First-principles data

[DFT-HSE06] single O vacancy near where Al₂O₃ meets the As-terminated (001) face of GaAs, 1.8 Å into the amorphous Al2O3 from interface 1, the upper As-terminated (001) face of GaAs against Al2O3 (remark: one site in one model; one charge is only metastable; the glass itself may hold the carrier; this method missed its lab check): Fermi level position above the GaAs VBM where the stable charge state changes between 0 and -1 = 1.51 eV, Fermi level position above the GaAs VBM where the stable charge state changes between 0 and -2 = 1.47 eV, Fermi level position above the GaAs VBM where the stable charge state changes between -1 and -2 = 1.42 eV